Simulation summary

1. Li5Sr2Sb4 [Immm]: r²SCAN+rVV10 formation energy from the elements -0.85 eV/atom
2. cubic double perovskite GaSr2SbO6: HSE06 formation energy from the elements -2.27 eV/atom
3. tetragonal intermetallic CaSn [P4/mmm, #123]: PBEsol formation energy from the elements -0.67 eV/atom [expt.: CaSn (Cmcm): formation enthalpy -38 kcal/mol (298 K)]
4. rhombohedral AgNOF6 [R3, #146]: r²SCAN+D4 formation energy from the elements -0.75 eV/atom
5. La3Ga [Pm-3m]: r2SCAN formation energy from the elements -0.31 eV/atom
6. tetragonal AuTl4Te2I [I4/mcm, #140], NSP calculation: r²SCAN+rVV10 formation energy from the elements -0.26 eV/atom
7. cubic potassium lithium copper fluoride (K2LiCuF6) [Fm-3m, #225]: r2SCAN formation energy from the elements -2.63 eV/atom
8. Li2TeO3 [P21/c]: r²SCAN+rVV10 formation energy from the elements -1.74 eV/atom
9. tetragonal intermetallic Au4Sn5 [I4/m, #87]: PBEsol formation energy from the elements -0.04 eV/atom
10. cubic perovskite HgCsF3: r2SCAN formation energy from the elements -2.20 eV/atom
11. monoclinic arsenic oxychloride (AsOCl) [P21, #4]: r2SCAN formation energy from the elements -1.09 eV/atom
12. tetragonal copper gallium bromide (CuGaBr4) [P-42c, #112]: r²SCAN+rVV10 formation energy from the elements -0.75 eV/atom